1. tetragonal CuHg2AlSe4 in I-42m: DFT-LDA formation energy -0.4 eV/atom
2. orthorhombic Zr2CrPt in Cmmm: HSE06 hybrid DFT total magnetic moment per atom 0.5 μ_B/atom
3. tetragonal Cd5S3Se2 in I-4m2, +1% uniaxial strain along [001]: HSE06 hybrid DFT calculated smallest direct gap 1.718 eV, elastic strain energy 0.241 meV atom⁻¹, stress along the uniaxial loading direction (positive for tension) 0.292 GPa
4. trigonal Hf2TiSiC4 in P3m1: PBEsol+DMFT largest long-lived d-shell local moment in the paramagnetic state 0.011 Bohr magnetons, largest instantaneous d-shell magnetic moment 1.461 Bohr magnetons
5. tetragonal Ti4W in I4/m: r²SCAN+rVV10 density of states N(E) averaged over approximately E_F ± 0.2 eV 1.516 states/eV per atom
6. AlIn3N4 in P-43m, on the lattice of ScIn3N4: DFT (PBEsol) (remark: without LO-TO splitting) highest phonon wavenumber at q = 0 (without LO–TO splitting) 568 1/cm
7. monoclinic Pb3CdSe4 in C2/m: HSE06 hybrid DFT (remark: without LO-TO splitting) highest phonon wavenumber at q = 0 (without LO–TO splitting) 152 1/cm
8. Ni2AuCd in P4/mmm, -1% uniaxial strain along [100]: DFT-LDA V/N 14 Å³ per atom
9. trigonal In2AlSbAs2 in P3m1: sX-LDA calculated band gap E_g 0.0 eV
10. trigonal Sn2Ge5Si in P3m1: r²SCAN-L formation energy 0.1 eV/atom
11. rhombohedral Li4NBr in R-3m: HSE06 hybrid DFT calculated smallest direct gap 2.991 eV
12. α-cristobalite silica in P41212, -0.5% biaxial strain in the (001) plane: HSE06 hybrid DFT calculated band gap E_g 7.4 eV; vs lab value: unstrained SiO2 (amorphous, fused silica): band gap 8.9 eV